Calculations on hexagonal ordered W0.25Mo0.75Se2 [P-6m2, no. 187] ((0001)-plane biaxial strain: +1.5%) with rev-vdW-DF2 yield a strain normal to the (0001) plane of -0.684 %.

Calculations on orthorhombic ordered Ga0.6Al0.4P [Imm2, no. 44] with PBE yield a theoretical smallest direct gap of 1.726 eV.

With r²SCAN+rVV10, we obtain for Zr2WVO8 [Cmmm] a theoretical band gap of 0.00 eV.

With LDA, we obtain for Ca4Mg7Zn [Amm2] (+2% biaxial strain in the (001) plane) a volume of 25.6 Å³ per atom.

With r²SCAN, we obtain for orthorhombic aluminum niobate [Pbcn, no. 60] ((001)-plane biaxial strain: +2.4%) a hole mass (harmonic mean over directions) of 1.494 m_e, an energy relative to the unstrained cell of 14.69 meV/atom and a mean in-plane stress, positive in tension of 9.458 GPa.

Calculations on rhombohedral ordered In1.5Ga0.5O3 [R3, no. 146] (-2.4% uniaxial strain parallel to [0001]) with PET-MAD-S 1.6 (machine-learned potential) yield an energy relative to the unstrained cell of 4.080 meV/atom and a uniaxial stress, positive in tension of -4.587 GPa.

Calculations on trigonal Al3As2Sb [P3m1, no. 156] ((10-10)-plane biaxial strain: +0.5%) with r²SCAN (remark: doubtful) yield a mean electron mass of 0.34 electron masses.

With PBEsol, we obtain for cubic vanadium ruthenium silicide (VRuSi) [F-43m, no. 216] an elastic constant C44 of 47.45 GPa.

With GW (G0W0 from PBE), we obtain for zinc-blende gallium arsenide (+4.5% uniaxial strain parallel to [110]) (remark: doubtful: the gap is so narrow that the bands may be crossed or inverted) a theoretical smallest direct gap of 0.048 eV. As measured, unstrained GaAs (zincblende, F-43m) has a band gap of 1.4 eV.

With PBE, we obtain for Fe6GaAs [P-6m2] (no spin) a lattice constant a of 5.071 Å, a lattice constant c of 4.018 Å, a density of 8.904 g/cm³ and a mean distance to the nearest neighbour of 2.483 Å.

Calculations on MgZnO2 [P3m1] (-0.75% uniaxial strain along [11-20]) with PBE yield a volume of 12.3 Å³ per atom.

With PBE, we obtain for cubic barium titanate [Pm-3m, no. 221] (same cell size and shape as SrTiO3) a theoretical band gap of 1.90 eV. In experiments on unstrained BaTiO3 (Pm-3m), the band gap is 3.41 eV (thermal gap from high-temperature equilibrium conductivity (above 600 C), conductivity minimum vs PO2).

Calculations on tetragonal ordered Hg0.5Zn0.5Te [P-4m2, no. 115] ((110)-plane biaxial strain: -1.5%) with PBE (remark: without LO-TO splitting) yield a top optical phonon of 162 cm⁻¹.

With SevenNet-l3i5+D3(BJ) (machine-learned potential), we obtain for monoclinic SnGeSi2O8 [Pm, no. 6] ((001)-plane biaxial strain: -1.5%) an energy relative to the unstrained cell of 4.936 meV/atom and a mean in-plane stress, positive in tension of -5.679 GPa.

With PET-OMat-S (machine-learned potential), we obtain for CsCl-type CuZr ((111)-plane biaxial strain: +2%) an energy relative to the unstrained cell of 7.387 meV/atom and a mean in-plane stress, positive in tension of 3.400 GPa.

Calculations on trigonal Pt6GeSi2 [P31m, no. 157] with MS2 (remark: doubtful) yield a density of states within about 0.2 eV of the Fermi level of 0.178 states/eV per atom.